| formula | case | method | remark | CQ(¹¹⁵In) [MHz] | integrated spin magnetization in the atom's Voronoi volume [electrons] |
|---|---|---|---|---|---|
| bixbyite In2O3 | Zn-for-In substitution (ZnIn), charge 0, spin 1/2, on the In site with 6 O at a mean 2.19 Å, about C2 symmetry, nucleus: In with 6 O at 2.17 to 2.22 Å, 2.22 Å from the atom with the most spin, mean of 2 alike | PBEsol on HSE06 geometries | a lower, rearranged state exists | 145 | -0.002 |